Simulation summary

We ran DFT (PBE) on the (110) facet of B1 ZnO (7.7 Å film) and found that its work function is 5.00 eV. Experiment gives ZnO (wurtzite, P63mc) a work function of 4.5 eV (nominal, varies with doping and surface).

When an aluminum dopant on a silicon site in LaPd2Si2 [I4/mmm] (under +1.5% of biaxial strain in the (001) plane, 25% Al) is calculated with rSCAN, the electronic density of states near the Fermi level (within about 0.4 eV) is 0.562 states/eV per atom.

When Sr4NbSnTi2O12 [I4/mmm] is calculated with MACE-MPA-0 (machine-learned potential), the formation enthalpy is -2.98 eV/atom.

When a neutral silicon monovacancy in FeB-type TiSi [Pnma] (32-atom cell, Ti-rich) is calculated with DFT (PBEsol), the ΔEf is 1.32 eV.